DFT results

r2SCAN meta-GGA gives Zn4PbS3Te2 (I4/mmm) a formation energy of -0.38 eV per atom.
HSE06 hybrid DFT gives CoHf4Zr (P4/mmm) a density of states within about 0.2 eV of the Fermi level of 0.809 states/eV per atom.
r2SCAN meta-GGA predicts that PtIrRuMo3 (Amm2) (at 12 GPa) has a lattice constant a of 8.848 Å, a lattice constant b of 2.726 Å, a lattice constant c of 14.27 Å, a density of 14.98 g/cm³, a mean distance to the nearest neighbour of 2.697 Å and a shortest distance from Pt to its first shell of neighbours of 2.718 Å.
DFT-LDA gives Al3InP2As2 (R3m) a calculated smallest direct gap of 1.438 eV.
SevenNet-0 (machine-learned potential) gives Ni4Co5Rh (P3m1) a lowest optical phonon at the zone centre (negative if imaginary) of 37.30 cm⁻¹.
SevenNet-l3i5 (machine-learned potential) gives AgScOSe (P4/nmm) (remark: without LO-TO splitting) a highest zone-center phonon of 475 cm⁻¹.
r2SCAN meta-GGA predicts that VZr4Ge3 (I4/mcm) has a calculated band gap of 0.00 eV.
HSE06 hybrid DFT predicts that Ga4In3AlAs6Sb2 (Pm) (on the lattice of AlIn3Ga4P6Sb2) has a calculated band gap of 0.63 eV.
HSE06 hybrid DFT predicts that ZnLi2SiS2Te2 (C2) has a calculated band gap of 2.73 eV.
rSCAN gives Zn2V6N (P4/mmm) (remark: doubtful: it includes the strain energy of another functional's geometry) a formation energy of -0.38 eV per atom.
PET-OMat-S (machine-learned potential) predicts that AgSbSe2 (R-3m) has a volume of 24.2 Å³ per atom.
PET-MAD-S 1.6 (machine-learned potential) predicts that Sn2Rh3Ca (P6/mmm) (remark: without LO-TO splitting) has a highest zone-center phonon of 252 cm⁻¹.
mBEEF gives CuCo3 (P-6m2) a density of states within about 0.2 eV of the Fermi level of 0.796 states/eV per atom, a mean Fermi velocity of 3.275 10⁵ m/s, a spin polarisation near the Fermi level of -65.46 % and a largest spin moment on one atom of 1.810 μB.
r2SCAN meta-GGA predicts that Si2CN4 (Aea2) (-1.5% biaxial strain in the (010) plane) has an energy relative to the unstrained cell of 3.476 meV/atom and a mean in-plane stress, positive in tension of -2.843 GPa.
r2SCAN meta-GGA predicts that Al3Pt2 (P-3m1) (-1.2% uniaxial strain along [0001]) has a calculated band gap of 0.00 eV.
mBEEF gives RbMg3CdP3 (Pmm2) (on the lattice of CsMg3CdP3) a calculated band gap of 1.92 eV.
r2SCAN meta-GGA predicts that CrMnHfO6 (P312) has a density of 6.834 g/cm³, a mean distance to the nearest neighbour of 1.913 Å, a lattice constant a of 4.873 Å, a lattice constant c of 4.507 Å and a mean distance from the Hf site to its 6 nearest neighbours of 2.086 Å.
PET-OMat-S+D3(BJ) (machine-learned potential) predicts that Ga3Se2S (P3m1) (at 3 GPa) has a volume of 21.7 Å³ per atom.
rev-vdW-DF2 predicts that Mn2Cl2BrI (R3m) has a calculated band gap of 0.56 eV.
Experiment gives Fe3Ga (Fm-3m) an ordered moment of 1.5 μB (for Fe, 298 K, site A). WC predicts that D019 Fe3Ga (P63/mmc) has a density of states within about 0.2 eV of the Fermi level of 0.799 states/eV per atom, a spin polarisation near the Fermi level of 11.83 %, a largest spin moment on one atom of 2.119 μB, a magnetocrystalline anisotropy (positive for an easy axis) of -0.157 meV/atom, a magnetocrystalline anisotropy per volume (positive for an easy axis) of -2.137 MJ/m³ and an orbital moment of the most magnetic element of 0.065 μB.
GGA-PBEsol predicts that NiTa (Pnma) has a bulk modulus of 232 GPa.
GGA-PBEsol predicts that PdAg3Co12 (P-6m2) has a formation energy of 0.22 eV per atom.
G0W0+BSE gives SnS2O8 (C2/m) (at 2 GPa) a binding energy of the lowest direct exciton of 1.120 eV and a refractive index at 589 nm with excitons of 1.720.
MACE-MPA-0 (machine-learned potential) predicts that AlW6Ta (P4/mmm) (remark: without LO-TO splitting) has a highest zone-center phonon of 279 cm⁻¹.